- alpha-Ga2O3, iridium at the gallium position, 1 in 16: GGA-PBEsol calculated widest gap in the density of states around E_F 1.921 eV, calculated gap between the highest occupied and lowest unoccupied levels 0.669 eV; vs observed: undoped Ga2O3 (α, corundum, R-3c): band gap 5.1 eV
- Zn2WO4 in C2/c, monoclinic, (001) slab, 8.7 Å film: HISS (remark: doubtful: the cells may differ in a second way, such as a distortion that only some of them made, so their differences needn't come from the stated change) EA 3.1 eV
- Al2SiSe in I-42d, tetragonal: GGA-PBEsol (remark: without LO-TO splitting) maximum zone-center phonon frequency (no LO-TO splitting) 466 cm^-1
- Mg3Se2Te in Cc, monoclinic: r²SCAN electron band mass 0.21 m0